Task: estimate the r2SCAN on HSE06 geometries result for the N_i–Ge_Al pair in wurtzite AlN (P63mc) (-1 charge state, S = 1/2, symmetry close to Cs) (remark: this charge is never the stable one).
Answer: N↑ − N↓ summed over all Al atoms 0.16 electrons, N↑ − N↓ summed over all Ge atoms 0.31 electrons and N↑ − N↓ summed over all N atoms 0.53 electrons

Task: estimate the r2SCAN on HSE06 geometries result for Hg on Al's site in α-Al2O3 (R-3c) (charge +1, spin 1, about C3 symmetry).
Answer: N↑ − N↓ summed over all Al atoms -0.02 electrons, N↑ − N↓ summed over all Hg atoms 0.42 electrons and N↑ − N↓ summed over all O atoms 1.60 electrons